Calculated properties

Crystal & Space group & System & Functional & Remark & Surface formation energy [J/m^2] \\
\hline
rhombohedral In5PAs4(11-20) & R3m & 6.4 Å thick film & WC & doubtful: it includes the strain energy of another functional's geometry & 0.61 \\
cubic AlAuLaMg(110) & F-43m & 10.2 Å thick film & PET-OMat-S (machine-learned potential) & - & 0.69 \\
monoclinic SnGeS2(010) & Cm & 5.9 Å thick film & SevenNet-l3i5 (machine-learned potential) & - & 0.27 \\
cubic ZnO(110) & F-43m & 11.5 Å thick film & PW91 & doubtful: it includes the strain energy of another functional's geometry & 0.89 \\
Au3Zn & Pm-3m & (111) surface, 9.3 Å film & DFT-PBEsol & - & 0.90 \\
cubic GeTe(100) & Fm-3m & 6.0 Å thick film & DFT (LDA) & doubtful: it includes the strain energy of another functional's geometry & 0.26 \\
tetragonal Mo2W(110) & I4/mmm & 11.1 Å thick film & DFT-PBEsol & - & 3.29 \\
Zn5SeTe4 & Imm2 & (100) surface, 4.2 Å film & PET-OMat-S (machine-learned potential) & - & 0.18 \\